Computed values

Q: What does r²SCAN+SOC give for the (1 1 0) surface of Ag1 Pt1 (#129) (3.9 Å film)?
A: The calculated energy band gap is 0.00 eV.

Task: estimate the hybrid DFT (HSE06) result for S1 Se2 Y2 (#71).
Answer: calculated energy band gap 1.93 eV

Task: estimate the HSEsol result for the (11-20) surface of Pb1 S1 (#194) (8.1 Å film).
Answer: calculated energy band gap 1.41 eV
As measured, bulk Pb1 S1 (Fm-3m) has a band gap of 0.42 eV (300 K).

Q: What does hybrid DFT (HSE06) give for the (10-11) surface of Ba2 H2 Se1 (#164) (10.4 Å film)?
A: The calculated energy band gap is 2.80 eV.

Task: estimate the HISS result for the (101) surface of Pd5Ni (P4/mmm) (5.3 Å film).
Answer: calculated energy band gap 0.00 eV

Q: What does HSEsol give for a nanosheet of Cd2 Cl6 Mg1 (#12) (2 layers)?
A: The calculated energy band gap is 5.30 eV.

Q: What does DFT (LDA) give for the (0 0 1) surface of O4 Sr1 Te1 (#15) (8.2 Å film)?
A: The calculated energy band gap is 1.16 eV.

Task: estimate the DFT (PBEsol) result for Cd1 Mg2 Se3 (#12).
Answer: calculated energy band gap 0.47 eV

Q: What does hybrid DFT (HSE06) give for Ba2 Pt1 Si1 (#38)?
A: The calculated energy band gap is 0.00 eV.

Q: What does PBEsol+DMFT give for the (1 0 0) surface of O4 Ti1 W1 (#18) (4.6 Å film)?
A: The calculated energy band gap is 0.46 eV.

Task: estimate the BEEF-vdW result for Te8 V9 (#1).
Answer: calculated energy band gap 0.00 eV

Task: estimate the vdW-DF-cx result for the (101) surface of IrPtSn4 (P4/mmm) (14.8 Å film).
Answer: calculated energy band gap 0.00 eV

Q: What does hybrid DFT (HSE06) give for Ga2 In2 Pd1 Sr1 (#36)?
A: The calculated energy band gap is 0.00 eV.

Q: What does HSEsol give for a (100) thin film of Ag1 Au6 In2 (about 9 Å thick, with Cu for the outermost In)?
A: The calculated energy band gap is 0.00 eV.

Q: What does hybrid DFT (HSE06) give for Cu4 Ge1 Se6 Si1 Te2 Zn2 (#6)?
A: The calculated energy band gap is 0.80 eV.

Q: What does hybrid DFT (HSE06) give for Fe2 Ge1 Si1 (#4)?
A: The calculated energy band gap is 0.00 eV.